Calculated properties

| Compound | Symmetry | Functional | Remark | Result |
|---|---|---|---|---|
| LiSeO₃F | C2/m | DFT-PBEsol | doubtful | mh* (harmonic average over directions) 6.004 mₑ |
| Cs₂AuAs | Cmcm | rev-vdW-DF2 | - | mh* (harmonic average over directions) 0.835 mₑ |
| SrCaSeTe | R3m | DFT-PBEsol | - | mh* (harmonic average over directions) 0.362 mₑ; isotropic shear modulus μ (Hill approximation) 26.99 GPa; polycrystalline Young's modulus (Hill) 66.90 GPa; elastic stiffness coefficient c11 75.86 GPa; elastic stiffness coefficient c12 22.56 GPa |
| BaHfN₂ | I4̄2d | DFT (r2SCAN) | - | mh* (harmonic average over directions) 0.806 mₑ; highest zone-center phonon frequency of the computed cell 817.9 cm⁻¹ |
| ordered Sn₀.₄Si₀.₃Ge₀.₃ | Cm | r2SCAN+rVV10 | doubtful: the gap is so narrow that the bands may be inverted | mh* (harmonic average over directions) 0.067 mₑ |
| LiAgTa₂S₆ | R3 | DFT-PBEsol | doubtful | mh* (harmonic average over directions) 0.864 mₑ |
| KIBr₂ | P6₃/mmc | DFT (LDA) | - | mh* (harmonic average over directions) 1.500 mₑ |
| Ba₂Al₂Se₅ | P3̄m1 | SCAN | doubtful | mh* (harmonic average over directions) 0.805 mₑ |